Calculations on an O atom (bonded to 2 In and 1 Ga; 2.66 Å from the defect) at an O vacancy (charge +2; the missing O was bonded to 2 In, 1 Ga and 1 Zn; nearest metals Ga at 2.1 Å, In at 2.3 Å, Zn at 2.6 Å, In at 3.1 Å and Zn at 3.3 Å) in amorphous indium gallium zinc oxide with an atomic ratio of In:Ga:Zn = 1:2:1 with r2SCAN (remark: not checked against measurements; a learned potential made the glass; without the cell's charged background, about 0.2 eV higher per unit of positive charge; with the core hole its sign may differ) yield an initial-state O 1s binding-energy shift (relative to its element's mean in the defect-free film) of 0.14 eV and an initial-state O 1s binding-energy shift (relative to the same atom without the defect) of 0.27 eV. Calculations on an O atom (bonded to 3 Ga; 3.51 Å from the defect) at an O vacancy (charge +2; the missing O was bonded to 3 Ga; nearest metals Ga at 2.1 Å, Ga at 2.2 Å, Ga at 3.0 Å, Ga at 3.1 Å and Ga at 3.3 Å) in amorphous Ga2O3 with r2SCAN (remark: not checked against measurements; a learned potential made the glass; without the cell's charged background, about 0.2 eV higher per unit of positive charge; with the core hole its sign may differ) yield an initial-state O 1s binding-energy shift (relative to its element's mean in the defect-free film) of 0.66 eV and an initial-state O 1s binding-energy shift (relative to the same atom without the defect) of 0.42 eV. With r2SCAN, we obtain for an O atom (bonded to 3 In and 1 Zn; to 3 In without the defect; 2.70 Å from the defect) at interstitial H (charge -1; as H on metal; nearest metals In at 2.0 Å, In at 2.1 Å, In at 2.8 Å, In at 3.0 Å and Zn at 3.0 Å) in amorphous oxide of In and Zn in the atomic ratio 2:1 (remark: not checked against measurements; a learned potential made the glass; usually not the lowest form at this charge; includes a lasting rearrangement of the glass; without the cell's charged background, about 0.2 eV higher per unit of positive charge; with the core hole its sign may differ) an initial-state O 1s binding-energy shift (relative to its element's mean in the defect-free film) of 0.39 eV and an initial-state O 1s binding-energy shift (relative to the same atom without the defect) of 0.22 eV. Calculations on an O atom (bonded to 2 Ga and 1 Zn; 3.17 Å from the defect) at interstitial H (charge -1; as a hydroxyl; nearest metals Zn at 2.3 Å, Ga at 2.5 Å, Ga at 3.1 Å, Zn at 3.4 Å and Ga at 3.4 Å) in amorphous oxide of Ga and Zn in the atomic ratio 2:1 with r2SCAN (remark: not checked against measurements; a learned potential made the glass; metals trap two of the electrons; without the cell's charged background, about 0.2 eV higher per unit of positive charge; with the core hole its sign may differ) yield an initial-state O 1s binding-energy shift (relative to its element's mean in the defect-free film) of -0.32 eV and an initial-state O 1s binding-energy shift (relative to the same atom without the defect) of -0.07 eV. Calculations on an O atom (bonded to 1 In, 1 Ga and 1 Zn; 3.60 Å from the defect) at an O vacancy holding one H (charge +1; as H on metal; the missing O was bonded to 1 In and 2 Ga; nearest metals Ga at 1.6 Å, In at 2.5 Å, Ga at 2.8 Å, Ga at 2.8 Å and In at 3.2 Å) in amorphous indium gallium zinc oxide with an atomic ratio of In:Ga:Zn = 2:3:1 with r2SCAN (remark: not checked against measurements; a learned potential made the glass; includes a lasting rearrangement of the glass; without the cell's charged background, about 0.2 eV higher per unit of positive charge; with the core hole its sign may differ) yield an initial-state O 1s binding-energy shift (relative to its element's mean in the defect-free film) of -0.68 eV and an initial-state O 1s binding-energy shift (relative to the same atom without the defect) of 0.11 eV. Calculations on an O atom (bonded to 3 In and 1 Zn; 2.92 Å from the defect) at an O vacancy holding one H (charge +1; as H on metal; the missing O was bonded to 3 In and 1 Zn; nearest metals Zn at 2.0 Å, In at 2.3 Å, In at 2.4 Å, In at 2.8 Å and In at 2.8 Å) in amorphous In-Ga-Zn oxide (In:Ga:Zn = 5:1:6) with r2SCAN (remark: not checked against measurements; a learned potential made the glass; without the cell's charged background, about 0.2 eV higher per unit of positive charge; with the core hole its sign may differ) yield an initial-state O 1s binding-energy shift (relative to its element's mean in the defect-free film) of 0.18 eV and an initial-state O 1s binding-energy shift (relative to the same atom without the defect) of 0.19 eV. With r2SCAN, we obtain for an O atom (bonded to 1 In and 2 Ga; to 3 Ga without the defect; 2.58 Å from the defect) at an O vacancy (charge +2; the missing O was bonded to 1 In and 2 Ga; nearest metals Ga at 2.1 Å, Ga at 2.4 Å, In at 2.5 Å, Ga at 3.6 Å and Ga at 3.6 Å) in amorphous oxide of In and Ga in the atomic ratio 1:5 (remark: not checked against measurements; a learned potential made the glass; includes a lasting rearrangement of the glass; without the cell's charged background, about 0.2 eV higher per unit of positive charge; with the core hole its sign may differ) an initial-state O 1s binding-energy shift (relative to its element's mean in the defect-free film) of 0.36 eV and an initial-state O 1s binding-energy shift (relative to the same atom without the defect) of 0.15 eV. With r2SCAN, we obtain for an O atom (bonded to 4 In; 2.79 Å from the defect) at an O vacancy with one H 2.5 Å away (charge -1; as H on metal; the missing O was bonded to 3 In; the metals nearest to the vacant site are In at 1.7 Å, In at 2.0 Å, In at 2.5 Å, In at 3.3 Å and In at 4.0 Å) in glassy In2O3 (remark: not checked against measurements; a learned potential made the glass; it may ionize in a larger cell; metals trap two of the electrons, and in HSE06 such forms are almost never as stable as charge +1; without the cell's charged background, about 0.2 eV higher per unit of positive charge; with the core hole its sign may differ) an initial-state O 1s binding-energy shift (relative to its element's mean in the defect-free film) of -0.10 eV and an initial-state O 1s binding-energy shift (relative to the same atom without the defect) of 0.04 eV. With r2SCAN, we obtain for an O atom (bonded to 4 Zn; 2.97 Å from the defect) at an O vacancy with one H 2.8 Å away (charge -1; as H on metal; the missing O was bonded to 3 Ga; the metals nearest to the vacant site are Ga at 1.5 Å, Ga at 1.6 Å, Ga at 2.5 Å, Zn at 3.3 Å and Zn at 3.7 Å) in amorphous Ga-Zn oxide (Ga:Zn = 1:2) (remark: not checked against measurements; a learned potential made the glass; metals trap two of the electrons, and in HSE06 such forms are almost never as stable as charge +1; without the cell's charged background, about 0.2 eV higher per unit of positive charge; with the core hole its sign may differ) an initial-state O 1s binding-energy shift (relative to its element's mean in the defect-free film) of -0.36 eV and an initial-state O 1s binding-energy shift (relative to the same atom without the defect) of -0.61 eV. With r2SCAN, we obtain for an O atom (bonded to 3 In and 1 Zn; 3.88 Å from the defect) at an O vacancy holding one H (charge -1; as H on metal; the missing O was bonded to 2 In and 2 Zn; nearest metals Zn at 1.8 Å, Zn at 2.0 Å, In at 2.1 Å, In at 2.6 Å and Zn at 3.8 Å) in glassy InGaZnO4 (remark: not checked against measurements; a learned potential made the glass; it may ionize in a larger cell; metals trap two of the electrons, and in HSE06 such forms are almost never as stable as charge +1; without the cell's charged background, about 0.2 eV higher per unit of positive charge; with the core hole its sign may differ) an initial-state O 1s binding-energy shift (relative to its element's mean in the defect-free film) of 0.08 eV and an initial-state O 1s binding-energy shift (relative to the same atom without the defect) of -0.03 eV. With r2SCAN, we obtain for an O atom (bonded to 3 Ga; 2.81 Å from the defect) at interstitial H (charge -1; as H on metal; nearest metals Ga at 1.5 Å, Ga at 2.5 Å, Ga at 2.8 Å, Ga at 2.9 Å and Ga at 2.9 Å) in amorphous oxide of Ga and Zn in the atomic ratio 5:1 (remark: not checked against measurements; a learned potential made the glass; usually not the lowest form at this charge; includes a lasting rearrangement of the glass; without the cell's charged background, about 0.2 eV higher per unit of positive charge; with the core hole its sign may differ) an initial-state O 1s binding-energy shift (relative to its element's mean in the defect-free film) of 0.36 eV and an initial-state O 1s binding-energy shift (relative to the same atom without the defect) of 0.05 eV. Calculations on an O atom (bonded to 3 Ga; 2.98 Å from the defect) at an O vacancy (charge 0; the missing O was bonded to 1 In and 3 Ga; nearest metals Ga at 1.5 Å, Ga at 2.0 Å, Ga at 2.4 Å, In at 2.5 Å and Ga at 3.2 Å) in amorphous indium gallium zinc oxide with an atomic ratio of In:Ga:Zn = 1:4:1 with r2SCAN (remark: not checked against measurements; a learned potential made the glass; with the core hole its sign may differ) yield an initial-state O 1s binding-energy shift (relative to its element's mean in the defect-free film) of -0.22 eV and an initial-state O 1s binding-energy shift (relative to the same atom without the defect) of 0.15 eV. With r2SCAN, we obtain for an O atom (bonded to 1 In and 2 Ga; 2.65 Å from the defect) at an O vacancy holding one H (charge -1; as H on metal; the missing O was bonded to 2 In and 2 Ga; nearest metals Ga at 1.6 Å, Ga at 1.7 Å, In at 2.5 Å, In at 2.9 Å and In at 3.5 Å) in amorphous indium gallium zinc oxide with an atomic ratio of In:Ga:Zn = 3:2:1 (remark: not checked against measurements; a learned potential made the glass; metals trap two of the electrons, and in HSE06 such forms are almost never as stable as charge +1; includes a lasting rearrangement of the glass; without the cell's charged background, about 0.2 eV higher per unit of positive charge; with the core hole its sign may differ) an initial-state O 1s binding-energy shift (relative to its element's mean in the defect-free film) of -0.18 eV and an initial-state O 1s binding-energy shift (relative to the same atom without the defect) of -0.14 eV. Calculations on an O atom (bonded to 2 In and 2 Zn; 2.82 Å from the defect) at an O vacancy holding one H (charge -1; as H on metal; the missing O was bonded to 3 In; nearest metals In at 2.1 Å, In at 2.2 Å, In at 2.3 Å, Zn at 3.1 Å and Zn at 3.2 Å) in amorphous In-Zn oxide (In:Zn = 1:1) with r2SCAN (remark: not checked against measurements; a learned potential made the glass; it may ionize in a larger cell; metals trap two of the electrons, and in HSE06 such forms are almost never as stable as charge +1; without the cell's charged background, about 0.2 eV higher per unit of positive charge; with the core hole its sign may differ) yield an initial-state O 1s binding-energy shift (relative to its element's mean in the defect-free film) of 0.04 eV and an initial-state O 1s binding-energy shift (relative to the same atom without the defect) of -0.02 eV. Calculations on an O atom (bonded to 1 In and 2 Ga; 3.24 Å from the defect) at an O vacancy (charge 0; the missing O was bonded to 1 In and 2 Ga; nearest metals In at 1.8 Å, Ga at 1.8 Å, Ga at 2.7 Å, Ga at 3.0 Å and In at 3.6 Å) in amorphous In-Ga oxide (In:Ga = 2:1) with r2SCAN (remark: not checked against measurements; a learned potential made the glass; the structure isn't a minimum in HSE06; it may ionize in a larger cell; with the core hole its sign may differ) yield an initial-state O 1s binding-energy shift (relative to its element's mean in the defect-free film) of -0.94 eV and an initial-state O 1s binding-energy shift (relative to the same atom without the defect) of -0.38 eV. Calculations on an O atom (bonded to 3 In and 1 Zn; 3.20 Å from the defect) at interstitial H (charge -1; as H on metal; nearest metals Zn at 1.7 Å, In at 1.9 Å, In at 3.1 Å, Zn at 3.2 Å and In at 3.2 Å) in amorphous indium gallium zinc oxide with an atomic ratio of In:Ga:Zn = 4:1:1 with r2SCAN (remark: not checked against measurements; a learned potential made the glass; usually not the lowest form at this charge; without the cell's charged background, about 0.2 eV higher per unit of positive charge; with the core hole its sign may differ) yield an initial-state O 1s binding-energy shift (relative to its element's mean in the defect-free film) of -0.65 eV and an initial-state O 1s binding-energy shift (relative to the same atom without the defect) of -0.03 eV. With r2SCAN, we obtain for an O atom (bonded to 1 In and 2 Zn; 2.98 Å from the defect) at interstitial H (charge -1; as H on metal; nearest metals Zn at 1.8 Å, In at 1.9 Å, In at 2.3 Å, Zn at 2.8 Å and Zn at 3.2 Å) in amorphous oxide of In and Zn in the atomic ratio 1:2 (remark: not checked against measurements; a learned potential made the glass; usually not the lowest form at this charge; includes a lasting rearrangement of the glass; without the cell's charged background, about 0.2 eV higher per unit of positive charge; with the core hole its sign may differ) an initial-state O 1s binding-energy shift (relative to its element's mean in the defect-free film) of -0.20 eV and an initial-state O 1s binding-energy shift (relative to the same atom without the defect) of 0.16 eV. Calculations on an O atom (bonded to 2 Ga and 1 Zn; 3.55 Å from the defect) at an O vacancy holding one H (charge +1; as H on metal; the missing O was bonded to 1 Ga and 2 Zn; nearest metals Zn at 1.6 Å, Zn at 1.9 Å, Ga at 2.8 Å, Ga at 3.2 Å and Ga at 3.4 Å) in amorphous oxide of Ga and Zn in the atomic ratio 1:1 with r2SCAN (remark: not checked against measurements; a learned potential made the glass; includes a lasting rearrangement of the glass; without the cell's charged background, about 0.2 eV higher per unit of positive charge; with the core hole its sign may differ) yield an initial-state O 1s binding-energy shift (relative to its element's mean in the defect-free film) of 0.26 eV and an initial-state O 1s binding-energy shift (relative to the same atom without the defect) of 0.00 eV. With r2SCAN, we obtain for an O atom (bonded to 3 In and 1 Zn; 2.76 Å from the defect) at interstitial H (charge -1; as a hydroxyl; nearest metals In at 2.6 Å, In at 2.8 Å, In at 2.8 Å, In at 2.8 Å and In at 2.8 Å) in amorphous oxide of In and Zn in the atomic ratio 5:1 (remark: not checked against measurements; a learned potential made the glass; it may ionize in a larger cell; metals trap two of the electrons, and in HSE06 such forms are almost never as stable as charge +1; includes a lasting rearrangement of the glass; without the cell's charged background, about 0.2 eV higher per unit of positive charge; with the core hole its sign may differ) an initial-state O 1s binding-energy shift (relative to its element's mean in the defect-free film) of -0.48 eV and an initial-state O 1s binding-energy shift (relative to the same atom without the defect) of -0.80 eV. With r2SCAN, we obtain for an O atom (bonded to 1 In and 2 Ga; 3.85 Å from the defect) at interstitial H (charge +1; as a hydroxyl; nearest metals Ga at 2.6 Å, Ga at 2.6 Å, Ga at 2.7 Å, Ga at 3.1 Å and In at 3.3 Å) in amorphous oxide of In and Ga in the atomic ratio 1:2 (remark: not checked against measurements; a learned potential made the glass; includes a lasting rearrangement of the glass; without the cell's charged background, about 0.2 eV higher per unit of positive charge; with the core hole its sign may differ) an initial-state O 1s binding-energy shift (relative to its element's mean in the defect-free film) of -0.08 eV and an initial-state O 1s binding-energy shift (relative to the same atom without the defect) of 0.25 eV. Calculations on an O atom (bonded to 1 In and 2 Ga; 2.70 Å from the defect) at an O vacancy (charge 0; the missing O was bonded to 3 Ga; nearest metals Ga at 1.6 Å, Ga at 2.5 Å, Zn at 2.6 Å, Ga at 2.6 Å and Ga at 3.3 Å) in amorphous indium gallium zinc oxide with an atomic ratio of In:Ga:Zn = 1:3:2 with r2SCAN (remark: not checked against measurements; a learned potential made the glass; with the core hole its sign may differ) yield an initial-state O 1s binding-energy shift (relative to its element's mean in the defect-free film) of 0.44 eV and an initial-state O 1s binding-energy shift (relative to the same atom without the defect) of 0.07 eV. Calculations on an O atom (bonded to 2 In and 2 Zn; 3.56 Å from the defect) at an O vacancy (charge 0; the missing O was bonded to 3 In and 1 Zn; nearest metals Zn at 1.7 Å, In at 2.0 Å, In at 2.2 Å, In at 2.8 Å and Zn at 3.0 Å) in amorphous In-Ga-Zn oxide (In:Ga:Zn = 5:1:3) with r2SCAN (remark: not checked against measurements; a learned potential made the glass; it may ionize in a larger cell; with the core hole its sign may differ) yield an initial-state O 1s binding-energy shift (relative to its element's mean in the defect-free film) of 0.03 eV and an initial-state O 1s binding-energy shift (relative to the same atom without the defect) of -0.10 eV. Calculations on an O atom (neighbours Ga at 1.82 Å (which has 4 O), Zn at 2.00 Å (3 O), In at 2.11 Å (5 O), Zn at 2.24 Å (6 O); 2.41 Å from the defect) at an O vacancy holding one H (charge -1; as H on metal; the missing O was bonded to 1 In and 2 Zn; nearest metals Zn at 1.8 Å, In at 1.9 Å, Zn at 1.9 Å, In at 3.1 Å and Ga at 3.5 Å) in amorphous indium gallium zinc oxide with an atomic ratio of In:Ga:Zn = 3:1:2 with r2SCAN (remark: not checked against measurements; a learned potential made the glass; it may ionize in a larger cell; metals trap two of the electrons, and in HSE06 such forms are almost never as stable as charge +1; without the cell's charged background, about 0.2 eV higher per unit of positive charge; with the core hole its sign may differ) yield an initial-state O 1s binding-energy shift (relative to its element's mean in the defect-free film) of -0.24 eV and an initial-state O 1s binding-energy shift (relative to the same atom without the defect) of -0.38 eV. Calculations on an O atom (bonded to 2 In and 1 Ga; 2.63 Å from the defect) at an O vacancy holding two H (charge 0; as two H on metals; the missing O was bonded to 3 In and 1 Zn; nearest metals In at 2.1 Å, In at 2.1 Å, Zn at 2.3 Å, In at 2.5 Å and Zn at 2.9 Å) in amorphous indium gallium zinc oxide with an atomic ratio of In:Ga:Zn = 3:1:1 with r2SCAN (remark: not checked against measurements; a learned potential made the glass; with the core hole its sign may differ) yield an initial-state O 1s binding-energy shift (relative to its element's mean in the defect-free film) of -0.45 eV and an initial-state O 1s binding-energy shift (relative to the same atom without the defect) of -0.11 eV. With r2SCAN, we obtain for an O atom (bonded to 2 In and 2 Zn; 3.24 Å from the defect) at an O vacancy with one H 2.5 Å away (charge -1; as H on metal; the missing O was bonded to 1 In and 3 Zn; the metals nearest to the vacant site are Zn at 1.5 Å, Zn at 1.7 Å, In at 2.1 Å, Zn at 2.1 Å and Zn at 3.1 Å) in amorphous oxide of In and Zn in the atomic ratio 1:3 (remark: not checked against measurements; a learned potential made the glass; it may ionize in a larger cell; metals trap two of the electrons, and in HSE06 such forms are almost never as stable as charge +1; without the cell's charged background, about 0.2 eV higher per unit of positive charge; with the core hole its sign may differ) an initial-state O 1s binding-energy shift (relative to its element's mean in the defect-free film) of 0.35 eV and an initial-state O 1s binding-energy shift (relative to the same atom without the defect) of 0.24 eV. Calculations on an O atom (bonded to 1 Ga and 2 Zn; 3.42 Å from the defect) at an O vacancy with one H 2.8 Å away (charge -1; as H on metal; the missing O was bonded to 1 Ga and 2 Zn; the metals nearest to the vacant site are Zn at 1.5 Å, Ga at 1.6 Å, Zn at 1.9 Å, Zn at 3.2 Å and Zn at 3.5 Å) in amorphous oxide of Ga and Zn in the atomic ratio 1:5 with r2SCAN (remark: not checked against measurements; a learned potential made the glass; metals trap two of the electrons, and in HSE06 such forms are almost never as stable as charge +1; without the cell's charged background, about 0.2 eV higher per unit of positive charge; with the core hole its sign may differ) yield an initial-state O 1s binding-energy shift (relative to its element's mean in the defect-free film) of -0.65 eV and an initial-state O 1s binding-energy shift (relative to the same atom without the defect) of -0.43 eV. Calculations on an O atom (bonded to 4 Zn; 3.16 Å from the defect) at interstitial H (charge -1; as a hydroxyl; nearest metals Zn at 2.4 Å, In at 2.6 Å, In at 2.7 Å, Ga at 2.9 Å and Zn at 2.9 Å) in amorphous In-Ga-Zn oxide (In:Ga:Zn = 1:1:2) with r2SCAN (remark: not checked against measurements; a learned potential made the glass; it may ionize in a larger cell; metals trap two of the electrons, and in HSE06 such forms are almost never as stable as charge +1; includes a lasting rearrangement of the glass; without the cell's charged background, about 0.2 eV higher per unit of positive charge; with the core hole its sign may differ) yield an initial-state O 1s binding-energy shift (relative to its element's mean in the defect-free film) of 0.10 eV and an initial-state O 1s binding-energy shift (relative to the same atom without the defect) of -0.19 eV. Calculations on an O atom (bonded to 1 In, 1 Ga and 2 Zn; 3.11 Å from the defect) at interstitial H (charge -1; as H on metal; nearest metals Ga at 1.6 Å, In at 1.9 Å, Zn at 2.7 Å, Zn at 3.0 Å and Ga at 3.2 Å) in amorphous In-Ga-Zn oxide (In:Ga:Zn = 2:1:3) with r2SCAN (remark: not checked against measurements; a learned potential made the glass; usually not the lowest form at this charge; without the cell's charged background, about 0.2 eV higher per unit of positive charge; with the core hole its sign may differ) yield an initial-state O 1s binding-energy shift (relative to its element's mean in the defect-free film) of 0.07 eV and an initial-state O 1s binding-energy shift (relative to the same atom without the defect) of -0.25 eV.